| Formula | Symmetry | Method | Energy of mixing from RbBr and KBr in the R3m structure [meV/atom] |
|---|---|---|---|
| RbK2Br3 | P1, #1 | MS0 | 4.696 |